Simulation summary

| Compound | Symmetry | System | Method | Result |
|---|---|---|---|---|
| D019 MoCo₃ | P6₃/mmc | W(Mo), with 16.7% tungsten | AM05 | density of states N(E) averaged over approximately E_F ± 0.4 eV 0.918 states/eV per atom; spin polarization near E_F -2.93 %; total spin moment m_s of the cell 4.05 μB; largest single-site spin moment (m_max) 0.278 μB |
| La2Ni2Sn | P4/mbm | neutral Ni vacancy, 30-atom cell | PBEsol | density of states N(E) averaged over approximately E_F ± 0.4 eV 0.740 states/eV per atom |
| PdNiIn₂ | Fm3̄m | Pd(Ni) (q = 0), calculated in a cell of 32 atoms | N12 | density of states N(E) averaged over approximately E_F ± 0.4 eV 0.414 states/eV per atom |
| Rh6B2Sn3Bi2 | P-62m | neutral Bi vacancy, 26-atom cell | BEEF-vdW | density of states N(E) averaged over approximately E_F ± 0.4 eV 0.401 states/eV per atom |
| Sr₂Rh₅Zn₅ | Pmmm | V(Zn) (q = 0) (next to 4 Rh and 4 Zn), calculated in a cell of 24 atoms | HSE12 | density of states N(E) averaged over approximately E_F ± 0.4 eV 0.302 states/eV per atom |
| Sn₄GeSi₇ | Cm | V(Si) (q = 0) (site 2 of 7), calculated in a cell of 36 atoms | HSE06 | density of states N(E) averaged over approximately E_F ± 0.4 eV 0.127 states/eV per atom |
| BaYCuNiO5 | P4mm | Fe substituting for Cu, 1 in 4 | HSE06 | density of states N(E) averaged over approximately E_F ± 0.4 eV 0.104 states/eV per atom; spin polarization near E_F 99.18 %; total spin moment m_s of the cell 7 μB; largest single-site spin moment (m_max) 3.878 μB |
| FeCo₂PtNi₄ | Pmmm | Ni(Co) (q = 0), calculated in a cell of 32 atoms | PBEsol | density of states N(E) averaged over approximately E_F ± 0.4 eV 1.124 states/eV per atom; spin polarization near E_F -53.18 %; total spin moment m_s of the cell 35.49 μB; largest single-site spin moment (m_max) 2.744 μB |
| V₂MoO₆ | P4₂/mnm | - | HSE06 | density of states N(E) averaged over approximately E_F ± 0.4 eV 0.442 states/eV per atom |
| Zr2IrNi3Si4 | P-4m2 | Ta substituting for Zr, 1 in 8 | HSE06 | density of states N(E) averaged over approximately E_F ± 0.4 eV 0.251 states/eV per atom |
| CaScCu₂Ga₂ | P3̄m1 | V(Cu) (q = 0), calculated in a cell of 36 atoms | PBEsol | density of states N(E) averaged over approximately E_F ± 0.4 eV 0.532 states/eV per atom |
| Ca₂MnPt₄Ga₃ | P4̄m2 | - | r²SCAN+rVV10 | density of states N(E) averaged over approximately E_F ± 0.4 eV 0.378 states/eV per atom; spin polarization near E_F -3.72 %; largest single-site spin moment (m_max) 4.129 μB |
| Ti₄Mo₂NiRh | P4/mmm | - | MS-PBEl | density of states N(E) averaged over approximately E_F ± 0.4 eV 0.618 states/eV per atom |
| Sc2FePt | Fm-3m | Al substituting for Fe, 1 in 8 | PBEsol | density of states N(E) averaged over approximately E_F ± 0.4 eV 0.566 states/eV per atom; spin polarization near E_F 3.06 %; largest single-site spin moment (m_max) 0.635 μB |
| Ti₂MoC₂Si | P6̄m2 | - | r2SCAN | density of states N(E) averaged over approximately E_F ± 0.4 eV 0.402 states/eV per atom |
| ScTiAl₆ | P4/mmm | V(Ti) (q = 0), calculated in a cell of 64 atoms | r2SCAN | density of states N(E) averaged over approximately E_F ± 0.4 eV 0.358 states/eV per atom |